| formula | system | theory | remark | wavenumber of the rigid-layer shear mode [cm-1] | rigid-layer breathing mode frequency [cm-1] |
|---|---|---|---|---|---|
| bilayer of α-In2Se3-type Ga2Te3 (fourfold side up) on α-In2Se3-type Ga2Te3 (fourfold side down) in AbBcA BcAaB stacking | site order: bottom to top, uppercase = anion | optB86b-vdW | not checked against measurements; rough, as the gap is nearly or fully closed; a layer's own planes slip at some shifts, so it may keep its form only by symmetry | 14.4 | 19.3 |